Computed values

Crystal & Case & Theory & Remark & ΔE(S→T) [eV] \\
\hline
a free-standing (100) film of 6 cation layers cut from antipolar orthorhombic (Pbca) Hf0.5Zr0.5O2 & indexed on a 10.0 × 5.2 × 5.1 Å cell, Hf and Zr in alternate planes, with 1 × (O added as a peroxide) on each face per 27 Å² cell & r2SCAN+rVV10 & not checked against measurements; rough & 4.3 \\
a free-standing (01-11) film of 6 cation layers cut from hexagonal (P-3m1) La2O3 & indexed on a 3.9 × 3.9 × 6.1 Å cell, 2×1 cell, with 2 × (O added as a peroxide) on each face per 55 Å² cell & r2SCAN+rVV10 & not checked against measurements; rough & 4.4 \\
a free-standing (100) film of 8 cation layers cut from anatase (I41/amd) TiO2 & 2×1 cell, with 3 × (O added as a peroxide) on each face per 72 Å² cell & r2SCAN+rVV10 & not checked against measurements; rough & 2.5 \\